DFT results

transition state of the gas-phase ligand exchange V(N(CH3)2)4 + AlH3 → VH(N(CH3)2)3 + AlH2(N(CH3)2), doublet surface, 2-step mechanism, step 1
functional: ωB97X-D3(BJ)
modulus of the imaginary frequency ω‡: 101 cm⁻¹
net charge of the first reactant fragment from Hirshfeld population analysis: 0.10 e
spin density summed over the first reactant's atoms: 1.00

transition state of the gas-phase ligand exchange Ru(EtCp)(dmpd) + AlCl3 → Ru(dmpd)Cl + Al(EtCp)Cl2, singlet path, step 1 of 2; dmpd: 2,4-dimethylpentadienyl
functional: ωB97X-D3(BJ)
modulus of the imaginary frequency ω‡: 78 cm⁻¹
net charge of the first reactant fragment from Hirshfeld population analysis: 0.36 e

the transition state of the gas-phase protolysis TaH2(NH2)Cp2 + NH3 → TaH(NH2)2Cp2 + H2, singlet path
functional: ωB97X-D3(BJ)
modulus of the imaginary frequency ω‡: 877 cm⁻¹
d(Ta–H) of the additional bond between the reactants: 2.00 Å
Mayer bond order of the extra tantalum–hydrogen bond connecting the two reactant fragments: 0.26
net charge of the first reactant fragment from Hirshfeld population analysis: 0.07 e

transition state for the oxidative addition reaction Mo(CH2CHCHCH2)2 + H2 → MoH2(CH2CHCHCH2)2 in the gas phase, S = 1 pathway, step 1 of 2
functional: ωB97X-D3(BJ)
modulus of the imaginary frequency ω‡: 138 cm⁻¹
net charge of the first reactant fragment from Hirshfeld population analysis: -0.03 e
spin density summed over the first reactant's atoms: 1.93

the transition state of the gas-phase protolysis TaI5 + CH3CH(CH3)OH → Ta(CH3CH(CH3)O)I4 + HI, singlet path
functional: ωB97X-D3(BJ)
modulus of the imaginary frequency ω‡: 903 cm⁻¹
net charge of the first reactant fragment from Hirshfeld population analysis: -0.04 e

the transition state of the gas-phase silylation Ni(acac)2 + SiH2Cl2 → Ni(SiHCl2)(acac) + Hacac, singlet path; Hacac: acetylacetone (enol), acac: acetylacetonate
functional: ωB97X-D3(BJ)
modulus of the imaginary frequency ω‡: 828 cm⁻¹
d(Ni–H) of the additional bond between the reactants: 1.58 Å
Mayer bond order of the extra nickel–hydrogen bond connecting the two reactant fragments: 0.33
net charge of the first reactant fragment from Hirshfeld population analysis: -0.03 e

transition state of the gas-phase abstraction Cu(iPr-amd) + Cl → Cu(CH3CH(CH3)NC(CH2)NCH(CH3)CH3) + HCl, doublet path; iPr-amd: N,N'-diisopropylacetamidinate
functional: ωB97X-D3(BJ)
modulus of the imaginary frequency ω‡: 1077 cm⁻¹
d(C–Cl) of the additional bond between the reactants: 2.83 Å
Mayer bond order of the extra carbon–chlorine bond connecting the two reactant fragments: 0.13
net charge of the first reactant fragment from Hirshfeld population analysis: 0.19 e
spin density summed over the first reactant's atoms: 0.60

gas-phase insertion TS for SiF4 + SiF2 → SiF3SiF3, on the singlet potential energy surface
functional: ωB97X-D3(BJ)
modulus of the imaginary frequency ω‡: 216 cm⁻¹
net charge of the first reactant fragment from Hirshfeld population analysis: -0.10 e

the transition state of the gas-phase ligand exchange SiH3F + BH3 → SiH4 + BH2F, singlet path
functional: ωB97X-D3(BJ)
modulus of the imaginary frequency ω‡: 340 cm⁻¹
d(Si–B) of the additional bond between the reactants: 2.36 Å
Mayer bond order of the extra silicon–boron bond connecting the two reactant fragments: 0.20
net charge of the first reactant fragment from Hirshfeld population analysis: 0.10 e

the transition state of the gas-phase ligand exchange BH(CH3)2 + SiH4 → BH2CH3 + SiH3CH3, singlet path
functional: ωB97X-D3(BJ)
modulus of the imaginary frequency ω‡: 175 cm⁻¹
d(B–Si) of the additional bond between the reactants: 2.23 Å
Mayer bond order of the extra boron–silicon bond connecting the two reactant fragments: 0.36
net charge of the first reactant fragment from Hirshfeld population analysis: -0.06 e

the transition state of the gas-phase silylation MoOCl3 + SiH2Cl2 → MoO(SiHCl2)Cl2 + HCl, doublet path
functional: ωB97X-D3(BJ)
modulus of the imaginary frequency ω‡: 707 cm⁻¹
d(Mo–H) of the additional bond between the reactants: 1.94 Å
Mayer bond order of the extra molybdenum–hydrogen bond connecting the two reactant fragments: 0.21
net charge of the first reactant fragment from Hirshfeld population analysis: -0.02 e
spin density summed over the first reactant's atoms: 0.98

transition state of the gas-phase abstraction WH2Cp2 + Br → WHCp2 + HBr, on the S = 1/2 spin surface
functional: ωB97X-D3(BJ)
modulus of the imaginary frequency ω‡: 152 cm⁻¹
d(W–Br) of the additional bond between the reactants: 3.73 Å
Mayer bond order of the extra tungsten–bromine bond connecting the two reactant fragments: 0.13
net charge of the first reactant fragment from Hirshfeld population analysis: 0.50 e
spin density summed over the first reactant's atoms: 1.01

the transition state of the gas-phase protolysis RhCl3 + HN(CH3)2 → Rh(N(CH3)2)Cl2 + HCl, singlet path
functional: ωB97X-D3(BJ)
modulus of the imaginary frequency ω‡: 182 cm⁻¹
d(Rh–C) of the additional bond between the reactants: 2.28 Å
Mayer bond order of the extra rhodium–carbon bond connecting the two reactant fragments: 0.24
d(Rh–H) of the additional bond between the reactants: 1.83 Å
Mayer bond order of the extra rhodium–hydrogen bond connecting the two reactant fragments: 0.28
net charge of the first reactant fragment from Hirshfeld population analysis: -0.19 e

transition state of the gas-phase ligand exchange Pt(CH2CHCH2)2 + SiH3N(CH3)2 → Pt(CH2CHCH2)(N(CH3)2) + SiH3CH2CHCH2, singlet channel, step 1 out of 2
functional: ωB97X-D3(BJ)
modulus of the imaginary frequency ω‡: 174 cm⁻¹
net charge of the first reactant fragment from Hirshfeld population analysis: 0.22 e

saddle point for the gas-phase SiH2INH2 + NH3 → SiH2(NH2)2 + HI protonolysis reaction, singlet channel, step 1 out of 2
functional: ωB97X-D3(BJ)
modulus of the imaginary frequency ω‡: 134 cm⁻¹
net charge of the first reactant fragment from Hirshfeld population analysis: -0.35 e

saddle point for the gas-phase Al(C2H5)2F + HF → Al(C2H5)F2 + C2H6 protonolysis reaction, on the singlet potential energy surface
functional: ωB97X-D3(BJ)
modulus of the imaginary frequency ω‡: 416 cm⁻¹
net charge of the first reactant fragment from Hirshfeld population analysis: -0.05 e